With HSE12s, we obtain for Fe5BrO8 [Pmm2] (far pair) a maximum local spin moment of 4.301 μB. With HSE06, we obtain for Ba substituting for Sr (5-fold site) in Sr5O4 [I4/m] (1 in 20) a computed largest energy gap near the Fermi level of 2.322 eV and a computed HOMO-LUMO energy gap ΔE$_{HL}$ of 0.454 eV. Calculations on BaSrBiAt [R3m] with PBEsol yield a computed largest energy gap near the Fermi level of 0.831 eV and a computed HOMO-LUMO energy gap ΔE$_{HL}$ of 0.831 eV. With PBEsol, we obtain for Co$_{3}$Ni [Pm$\bar{3}$m] a V/N of 10.4 A^3/atom. Calculations on CaSr$_{4}$Te$_{5}$ [I4/mmm] with AM05 yield a computed largest energy gap near the Fermi level of 2.022 eV and a computed HOMO-LUMO energy gap ΔE$_{HL}$ of 2.022 eV. Calculations on AlIn$_{2}$NAs$_{2}$(100) [I$\bar{4}$m2] (7.9 Å thick layer) with HSE06 yield a computed E$_{g}$ of 0.55 eV. With LDA, we obtain for a Pb substitutional on Sn ($\mathrm{Pb_{Sn}}$) in SnZnTi$_{2}$ [P4/mmm] (substitution level 1/8) (remark: doubtful: it includes the strain energy of another functional's geometry) a substitution energy of 0.90 eV. Calculations on MoVC [P3m1] with rMS-RPBEl yield a DOS within ~0.4 eV of E$_{F}$ of 0.490 states/eV per atom. With HSE06, we obtain for a film, in (110) orientation, of RuCrNbTa (t ≈ 11 Å, outermost Cr atoms replaced with Ti) a computed E$_{g}$ of 0.00 eV. Calculations on Cu$_{2}$Ag$_{3}$ [I4/mmm] with MACE-MPA-0 (machine-learned potential) yield a single-crystal elastic constant C44 of 50.56 GPa, a Poisson's ratio (Hill) of 0.363, a polycrystalline longitudinal sound velocity of 3.718 km s⁻¹, a polycrystalline transverse sound velocity of 1.722 km s⁻¹ and a Debye characteristic temperature from elastic data of 230.9 K. Calculations on Sc$_{3}$AsTe(100) [P2$_{1}$/m] (12.8 Å thick layer) with r2SCAN+SOC yield a vacuum work function of 2.67 eV. Calculations on Zn$_{3}$Cd$_{2}$SSe$_{4}$(100) [C2] (4.6 Å thick layer) with r2SCAN yield an ionisation energy of 6.22 eV. With PBEsol, we obtain for a P substitutional on Al ($\mathrm{P_{Al}}$) in Al$_{2}$NiO$_{4}$ [I4$_{1}$/amd] (substitution level 1/8) a lattice constant a of 5.711 angstrom, a lattice parameter c of 8.003 angstrom, an average bond length at the dopant site (6 nearest neighbors) of 1.736 angstrom and a ΔV/V (per-atom volumes) of -0.654 %. With PBEsol, we obtain for Ta$_{14}$SiGe [Cmmm] a V/N of 17.3 A^3/atom. Calculations on an Al substitutional on Fe ($\mathrm{Al_{Fe}}$) in FeMnGe [Pmmn] (substitution level 1/8) with BEEF-vdW (remark: doubtful: it includes the strain energy of another functional's geometry) yield a substitution energy of 0.37 eV. With r2SCAN+rVV10, we obtain for a neutral N monovacancy ($\mathrm{V_{N}}$) (site 1 of 3) in Nb$_{2}$ZrN$_{3}$ [P$\bar{6}$m2] (48 atoms per supercell, pure elements as reference) a ΔE$_{f}$ of 3.61 eV.